{"compound": "I6Mg2Mn", "space_group": "P-31m, No. 162", "system": "nanosheet, 2 ML", "method": "HISS", "ionization potential [eV]": 7.13}
{"compound": "Pb4SSe3", "space_group": "Imm2, No. 44", "system": "neutral missing S atom (v_S), supercell of 32 atoms", "method": "PBEsol", "remark": "doubtful: the k-mesh, or the interpolation on it, may be too coarse", "mean outward shift of the defect site's first shell of neighbours [Å]": -0.047, "largest shift of a host atom [Å]": 0.217}
{"compound": "Au3Ba2", "space_group": "R-3m, No. 166", "system": "(10-11) surface plane, thickness t = 12.2 Å", "method": "HSEsol", "work function [eV]": 1.96}
{"compound": "1T-PdSe2", "method": "HSE06+D3(BJ)", "density of states within about 0.4 eV of the Fermi level [states/eV per atom]": 0.291}
{"compound": "zincblende AsGa", "system": "Re on the Ga site (Re_Ga), sublattice concentration 1/16", "method": "LDA", "remark": "doubtful: it includes the strain energy of another functional's geometry", "substitution energy [eV]": 3.21}
{"compound": "AsGa2In3Sb4", "space_group": "Cm, No. 8", "system": "(0 1 0) surface plane, thickness t = 6.7 Å", "method": "PBEsol", "remark": "doubtful: the gap is so narrow that the bands may be crossed or inverted", "calculated band gap [eV]": 0.12}
{"compound": "C3Mo2Zr2", "space_group": "P-1, No. 2", "system": "Cl on the C site (Cl_C) (next to 3 Mo and 3 Zr), sublattice concentration 1/15", "method": "optPBE-vdW", "density of states within about 0.4 eV of the Fermi level [states/eV per atom]": 0.452}
{"compound": "Cl4Cu2KTl", "space_group": "I222, No. 23", "system": "(0 1 0) surface plane, thickness t = 18.4 Å", "method": "PBEsol", "electron affinity [eV]": 3.23}
{"compound": "BaCaFeO6Sr", "space_group": "F-43m, No. 216", "system": "Sc on the Ca site (Sc_Ca), sublattice concentration 1/4", "method": "PBEsol", "density of states within about 0.4 eV of the Fermi level [states/eV per atom]": 0.471, "spin polarisation near the Fermi level [%]": -28.41, "net spin moment of the cell [μB]": 15, "largest spin moment on one atom [μB]": 2.187}
{"compound": "O2SnV", "space_group": "R-3m, No. 166", "method": "r2SCAN", "lattice constant a [Å]": 3.068, "lattice constant c [Å]": 19.88, "density [g/cm³]": 6.198, "mean distance to the nearest neighbour [Å]": 2.106, "shortest distance between two atoms [Å]": 2.043}
{"compound": "Hf3N4", "space_group": "Pnma", "method": "HSE06", "energy of formation [eV per atom]": -1.73}
{"compound": "MgMnCu2S4", "space_group": "I-42m", "method": "HSE06", "net moment [μB per atom]": 0.38}
{"compound": "Zr8Cu2GaPd", "space_group": "P422", "method": "PBEsol", "energy of formation [eV per atom]": -0.30}
{"compound": "Cd5S4Se2Zn", "space_group": "P1, No. 1", "system": "Br on the S site (Br_S) (site 1 of 4), sublattice concentration 1/8", "method": "r2SCAN", "calculated widest gap near the Fermi level [eV]": 1.342, "calculated gap between filled and empty levels [eV]": 0.000}
{"compound": "HfV6Sn6", "space_group": "P6/mmm", "method": "optPBE-vdW", "remark": "doubtful: it includes the strain energy of another functional's geometry", "energy of formation [eV per atom]": -0.12}
{"compound": "In3NiSi2Y3", "space_group": "P31m, No. 157", "system": "neutral Si self-interstitial (Si_i), 27-atom cell, μ_i = μ_i(pure element)", "method": "OFR2", "remark": "doubtful: it includes the strain energy of another functional's geometry", "defect formation energy [eV]": 2.19}
{"compound": "Ni3Si4", "space_group": "P-1", "system": "neutral Ni vacancy (10-fold site), 35-atom cell", "method": "LDA", "density of states within about 0.4 eV of the Fermi level [states/eV per atom]": 0.338}
{"compound": "InO3Y", "space_group": "Pnma, No. 62", "system": "(0 0 1) surface plane, thickness t = 10.9 Å", "method": "SG4", "electron affinity [eV]": 3.46}
{"compound": "Ba2F6Mg", "space_group": "I4/mmm, No. 139", "method": "HSE06", "volume [Å³ per atom]": 15.1}
{"compound": "SbSc2Te", "space_group": "P6_3/mmc, No. 194", "system": "(11-20) surface plane, thickness t = 4.1 Å", "method": "r2SCAN", "surface energy [J/m²]": 0.64}
{"compound": "Br4F2Rb2Ta", "space_group": "C2/m, No. 12", "system": "(1 1 0) surface plane, thickness t = 11.9 Å", "method": "HSE06", "density of states within about 0.2 eV of the Fermi level [states/eV per atom]": 0.497}
{"compound": "SnWMoS6", "space_group": "Cm", "system": "sheet, 1 layer", "method": "MACE-MPA-0+D3(BJ) (machine-learned potential)", "cleavage energy [J/m²]": 0.39}
{"compound": "Nb2Ru3Ti", "space_group": "P-3m1, No. 164", "system": "(10-10) surface plane, thickness t = 7.6 Å", "method": "vdW-DF3-opt2", "remark": "doubtful: it includes the strain energy of another functional's geometry", "surface energy [J/m²]": 2.60}
{"compound": "FePd5", "space_group": "Cmmm, No. 65", "system": "(0 1 0) surface plane, thickness t = 5.7 Å", "method": "HSE06", "remark": "doubtful: it includes the strain energy of another functional's geometry", "surface energy [J/m²]": 1.41}
{"compound": "SrZrPdTe3", "space_group": "P21/m", "method": "BEEF-vdW", "remark": "doubtful: it includes the strain energy of another functional's geometry", "energy of formation [eV per atom]": -1.06}
{"compound": "Ga2S2Te", "space_group": "Cc", "system": "(010) surface, 13.9 Å film", "method": "PBEsol", "surface energy [J/m²]": 0.55}
{"compound": "KO6RuTe", "space_group": "P312, No. 149", "method": "r2SCAN", "remark": "not the ground state", "largest spin moment on one atom [μB]": 1.740}
{"compound": "Ca2CoO6Te", "space_group": "P2_1/c, No. 14", "system": "In on the Ca site (In_Ca), sublattice concentration 1/8", "method": "HSE06", "remark": "doubtful: the moment doesn't fit the electron count, so bands are partly filled on this k-mesh", "calculated widest gap near the Fermi level [eV]": 2.504, "calculated gap between filled and empty levels [eV]": 0.000, "net spin moment of the cell [μB]": 11.25, "largest spin moment on one atom [μB]": 2.681}
{"compound": "In2Al3GaSe6", "space_group": "Cm", "method": "HSE06+D3", "calculated band gap [eV]": 2.04}
{"compound": "S5Sc6Se", "space_group": "C2/m, No. 12", "system": "P on the S site (P_S) (site 2 of 3), sublattice concentration 1/20", "method": "r2SCAN", "density of states within about 0.4 eV of the Fermi level [states/eV per atom]": 0.506}
{"compound": "A15 Cr3Si", "system": "Sn on the Cr site (Sn_Cr), sublattice concentration 1/24", "method": "PBEsol", "density of states within about 0.4 eV of the Fermi level [states/eV per atom]": 0.739}
{"compound": "BiLiO6Zr2", "space_group": "R3, No. 146", "system": "F on the O site (F_O) (site 2 of 2), with 16.7% fluorine", "method": "HSE06", "calculated widest gap near the Fermi level [eV]": 2.584, "calculated gap between filled and empty levels [eV]": 0.000}